First-principles data

With r²SCAN, we obtain for NaS2F2 in C2/m a mass per unit volume of 2.539 g/cc, an average nearest-neighbor distance of 2.028 angstrom, an a of 6.658 angstrom, a cell length b of 3.155 angstrom, a cell length c of 8.402 angstrom and a β angle of the conventional unit cell of 112.0 deg.